DFT results

- KNaTeCl6 in P312: r²SCAN+rVV10 ΔE(VB1–VB2) 0.81 eV
- Sr2CeHfAs4 in P2/m: r²SCAN+rVV10 ΔE(VB1–VB2) 0.00 eV
- Sr3AlN3 in P6_3/m: r²SCAN ΔE(VB1–VB2) 0.00 eV
- TlAlBr4 in P2/c: r²SCAN+rVV10 ΔE(VB1–VB2) 0.00 eV
- SrCa2Sn3Te6 in C2/m: r²SCAN+rVV10 ΔE(VB1–VB2) 0.60 eV
- In7Cl9 in Pa-3: r²SCAN+rVV10 ΔE(VB1–VB2) 0.00 eV
- K2NaSbCl6 in P2_1/c: r²SCAN+rVV10 ΔE(VB1–VB2) 0.00 eV
- ordered K0.5Na2.5Bi in P3m1: r²SCAN+rVV10 ΔE(VB1–VB2) 0.00 eV
- KHg2InS4 in I222: r²SCAN+rVV10 ΔE(VB1–VB2) 0.10 eV
- Tl2SrO4 in Pnma: r²SCAN ΔE(VB1–VB2) 0.07 eV
- LiSi2BO6 in P21: r²SCAN ΔE(VB1–VB2) 0.00 eV
- RaSeCl in Immm: r²SCAN+rVV10 ΔE(VB1–VB2) 0.02 eV
- TlAg2AlF6 in R-3: r²SCAN ΔE(VB1–VB2) 0.00 eV
- K5SbO4Br2 in Amm2: r²SCAN+rVV10 ΔE(VB1–VB2) 0.60 eV
- CaPb(BO3)2 in R-3: r²SCAN ΔE(VB1–VB2) 0.06 eV
- C10H16MoN6 in P-1: r²SCAN+rVV10 ΔE(VB1–VB2) 1.62 eV